First-principles data

| Formula | Space group | System | Functional | Result |
|---|---|---|---|---|
| Pd5Pt | P4/mmm | fixed Pd5Ni cell | PBEsol | lowest optical phonon at the zone centre (negative if imaginary) 75.40 cm⁻¹ |
| SnSi3Ge3C | Cm | - | r²SCAN | mean distance from Si to its nearest neighbour 2.271 Å; mean distance from Ge to its nearest neighbour 2.133 Å |
| RhPt5 | Cmmm | (010)-plane biaxial strain: +3% | r²SCAN | lowest optical phonon at the zone centre (negative if imaginary) 96.44 cm⁻¹ |
| Ga5AlP4Sb2 | Pmm2 | (001)-plane biaxial strain: -1.5% | MACE-MPA-0 (machine-learned potential) | lowest optical phonon at the zone centre (negative if imaginary) 49.37 cm⁻¹ |